Within r²SCAN with HSE06's shift, 78HfO2-11La2O3-6.7Y2O3-4.3Al2O3 glass (mol%) (remark: a learned potential made the glass) is found to have a theoretical E_Tauc of 5.57 eV and a refractive index at 633 nm of 2.038. Ga30Ge10Te44Se16 glass was studied in r²SCAN with HSE06's shift (remark: a learned potential made the glass; this method failed a lab check: Tauc gap, between like materials), where its theoretical E_Tauc equals 1.03 eV. Within r²SCAN with HSE06's shift, 51Nb2O5·49Ta2O5 glass (remark: a learned potential made the glass) is found to have a theoretical E_Tauc of 4.23 eV and a refractive index at 633 nm of 2.153. Within r²SCAN with HSE06's shift, 73.2SiO2-9.3B2O3-17.5ZnO glass (mol%) (remark: a learned potential made the glass) is found to have a theoretical E_Tauc of 5.72 eV and a refractive index at 633 nm of 1.504. 85HfO2·8SiO2·7ZrO2 glass was studied in r²SCAN with HSE06's shift (remark: a learned potential made the glass), where its theoretical E_Tauc equals 5.46 eV and its refractive index at 633 nm equals 2.052. Within r²SCAN with HSE06's shift, 42Al2O3-26.1La2O3-31.9TiO2 glass (mol%) (remark: a learned potential made the glass) is found to have a theoretical E_Tauc of 4.70 eV and a refractive index at 633 nm of 1.912. Ge15As9Se50Te26 glass was studied in r²SCAN with HSE06's shift (remark: a learned potential made the glass; this method failed a lab check: Tauc gap, between like materials), where its theoretical E_Tauc equals 1.13 eV. 72.4Ta2O5-27.6HfO2 glass (mol%) was studied in r²SCAN with HSE06's shift (remark: a learned potential made the glass), where its theoretical E_Tauc equals 4.65 eV and its refractive index at 633 nm equals 2.121. Within r²SCAN with HSE06's shift, Ge23Sb22Se29S26 glass (remark: a learned potential made the glass; this method failed a lab check: Tauc gap, between like materials) is found to have a theoretical E_Tauc of 1.28 eV. Within r²SCAN with HSE06's shift, 28.1Sc2O3-28.1Ta2O5-35.9HfO2-7.8ZrO2 glass (mol%) (remark: a learned potential made the glass) is found to have a theoretical E_Tauc of 5.05 eV and a refractive index at 633 nm of 2.113. Within r²SCAN with HSE06's shift, 36.1Ta2O5-34TiO2-29.9SrO glass (mol%) (remark: a learned potential made the glass) is found to have a theoretical E_Tauc of 4.48 eV and a refractive index at 633 nm of 2.071. Within r²SCAN with HSE06's shift, amorphous La50Hf27Ta23 oxide (remark: a learned potential made the glass) is found to have a theoretical E_Tauc of 5.23 eV and a refractive index at 633 nm of 2.047.